Simulation summary

BCoNi2(110) (space group Cmcm, no. 63), thickness t = 12.9 Å | HSE06 | calculated energy gap: 0.00 eV
Hf2Mn3Fe (space group R-3m), neutral Mn-on-Hf antisite, 24-atom cell | PBEsol (remark: doubtful: the average over energy may be far from the value at the Fermi level itself, and can even change the other way) | density of states N(E) averaged over approximately EF ± 0.4 eV: 1.122 states/eV per atom